{"formula": "(101̄0)-oriented Sc₃Pt₂Sn₃ surface", "sg": "No. 189", "case": "12.8 Å thin film", "xc": "HSE", "remark": "doubtful: it includes the strain energy of another functional's geometry", "specific surface energy [J m-2]": 1.4}
{"formula": "(100)-oriented MgZrAg surface", "sg": "No. 129", "case": "11.5 Å thin film", "xc": "optB88-vdW", "remark": "doubtful: it includes the strain energy of another functional's geometry", "specific surface energy [J m-2]": 1.5}
{"formula": "(101̄0)-oriented KBiTe₂ surface", "sg": "No. 166", "case": "7.8 Å thin film", "xc": "GGA-PBEsol", "specific surface energy [J m-2]": 0.4}
{"formula": "La2AuGe", "sg": "Fm-3m", "case": "(110) surface, 7.9 Å film", "xc": "GGA-PBEsol", "specific surface energy [J m-2]": 0.8}
{"formula": "ThIrAl", "sg": "P-62m", "case": "(10-10) surface, 18.5 Å film", "xc": "HSE", "remark": "doubtful: it includes the strain energy of another functional's geometry", "specific surface energy [J m-2]": 1.6}
{"formula": "Mn2Fe3Pd3Ni2", "sg": "P4mm", "case": "(110) surface, 3.8 Å film", "xc": "r²SCAN", "remark": "not the ground state", "specific surface energy [J m-2]": 1.8}
{"formula": "(100)-oriented NiZrP₂ surface", "sg": "No. 129", "case": "7.2 Å thin film", "xc": "PET-OMat-S (machine-learned potential)", "specific surface energy [J m-2]": 1.5}
{"formula": "(001)-oriented YFeAl₄ surface", "sg": "No. 51", "case": "13.3 Å thin film", "xc": "mBEEF", "remark": "doubtful: it includes the strain energy of another functional's geometry", "specific surface energy [J m-2]": 1.4}
{"formula": "(100)-oriented SrAuZn₂Sn surface", "sg": "No. 107", "case": "4.4 Å thin film", "xc": "r²SCAN", "specific surface energy [J m-2]": 0.8}
{"formula": "HfTi2GeO8", "sg": "Immm", "case": "(001) surface, 9.8 Å film", "xc": "LDA+U", "remark": "doubtful: it includes the strain energy of another functional's geometry", "specific surface energy [J m-2]": 1.2}
{"formula": "(101̄0)-oriented PdPtSb₂ surface", "sg": "No. 164", "case": "14.3 Å thin film", "xc": "PET-OMat-S (machine-learned potential)", "specific surface energy [J m-2]": 0.6}
{"formula": "RuPdAs", "sg": "F-43m", "case": "(110) surface, 10.1 Å film", "xc": "GAM", "remark": "doubtful: it includes the strain energy of another functional's geometry", "specific surface energy [J m-2]": 1.0}
{"formula": "(101)-oriented Mg₃Zr₄ surface", "sg": "No. 139", "case": "9.1 Å thin film", "xc": "HSEsol", "remark": "doubtful: it includes the strain energy of another functional's geometry", "specific surface energy [J m-2]": 1.7}
{"formula": "(110)-oriented AuAgIn surface", "sg": "No. 107", "case": "10.1 Å thin film", "xc": "HSE", "remark": "doubtful: it includes the strain energy of another functional's geometry", "specific surface energy [J m-2]": 0.4}
{"formula": "RuZnO4", "sg": "P2/c", "case": "(001) surface, 10.0 Å film", "xc": "optPBE-vdW", "remark": "doubtful: it includes the strain energy of another functional's geometry", "specific surface energy [J m-2]": 1.1}
{"formula": "(001)-oriented Ni₃Sn surface", "sg": "No. 59", "case": "4.5 Å thin film", "xc": "GGA-PBEsol", "specific surface energy [J m-2]": 1.5}
{"formula": "(101̄1)-oriented In₃Se₂ surface", "sg": "No. 166", "case": "10.5 Å thin film", "xc": "r²SCAN+D4", "specific surface energy [J m-2]": 0.5}
{"formula": "Pd3Se", "sg": "Cmcm", "case": "(110) surface, 4.5 Å film", "xc": "r²SCAN+SOC", "remark": "doubtful: it includes the strain energy of another functional's geometry", "specific surface energy [J m-2]": 1.1}
{"formula": "(112̄0)-oriented LaZrNi₂Ge₂ surface", "sg": "No. 164", "case": "4.2 Å thin film", "xc": "rev-vdW-DF2", "remark": "doubtful: it includes the strain energy of another functional's geometry", "specific surface energy [J m-2]": 1.7}
{"formula": "(110)-oriented SrBiBS₄ surface", "sg": "No. 12", "case": "11.2 Å thin film", "xc": "PET-MAD-S 1.6+D3(BJ) (machine-learned potential)", "remark": "doubtful: the cell, or its vacuum, may be too small for this result", "specific surface energy [J m-2]": 0.5}
{"formula": "SrAuBi2", "sg": "P4/nmm", "case": "(100) surface, 4.7 Å film", "xc": "vdW-DF3-opt1", "remark": "doubtful: it includes the strain energy of another functional's geometry", "specific surface energy [J m-2]": 0.6}
{"formula": "TaV2N", "sg": "C2/m", "case": "(001) surface, 5.6 Å film", "xc": "DFT-LDA", "remark": "doubtful: it includes the strain energy of another functional's geometry", "specific surface energy [J m-2]": 3.9}
{"formula": "RhGa3", "sg": "P42/mnm", "case": "(100) surface, 6.5 Å film", "xc": "PET-MAD-S 1.6 (machine-learned potential)", "specific surface energy [J m-2]": 1.4}
{"formula": "(100)-oriented ZrCuSi₂ surface", "sg": "No. 129", "case": "3.7 Å thin film", "xc": "r²SCAN", "remark": "doubtful: it includes the strain energy of another functional's geometry", "specific surface energy [J m-2]": 1.8}
{"formula": "(110)-oriented MgZr₂Au₃ surface", "sg": "No. 123", "case": "8.7 Å thin film", "xc": "SevenNet-0 (machine-learned potential)", "specific surface energy [J m-2]": 1.0}
{"formula": "(110)-oriented zinc blende beryllium monoxide surface", "case": "10.8 Å thin film", "xc": "DFT-LDA", "specific surface energy [J m-2]": 1.9}
{"formula": "(010)-oriented Ca₆SeTe₅ surface", "sg": "No. 12", "case": "19.8 Å thin film", "xc": "MACE-MPA-0 (machine-learned potential)", "specific surface energy [J m-2]": 0.6}
{"formula": "(010)-oriented AuCu₄ surface", "sg": "No. 71", "case": "3.5 Å thin film", "xc": "HSE", "remark": "doubtful: it includes the strain energy of another functional's geometry", "specific surface energy [J m-2]": 1.3, "experiment": "Cu0.8Au0.2 (alloy): mean surface energy = 1.16 J/m² (1123 K)"}
{"formula": "ScZrNi2", "sg": "Fm-3m", "case": "(110) surface, 8.9 Å film", "xc": "optB86b-vdW", "remark": "doubtful: it includes the strain energy of another functional's geometry", "specific surface energy [J m-2]": 1.6}
{"formula": "(101̄0)-oriented Co₂Pd surface", "sg": "No. 189", "case": "15.5 Å thin film", "xc": "CHGNet 0.3.0 (machine-learned potential)", "specific surface energy [J m-2]": 1.2}
{"formula": "(010)-oriented MgCdHgS₃ surface", "sg": "No. 44", "case": "8.2 Å thin film", "xc": "HSE", "specific surface energy [J m-2]": 0.4}
{"formula": "(112̄0)-oriented BaNi₂Ge surface", "sg": "No. 166", "case": "8.2 Å thin film", "xc": "HSE", "remark": "doubtful: it includes the strain energy of another functional's geometry", "specific surface energy [J m-2]": 1.0}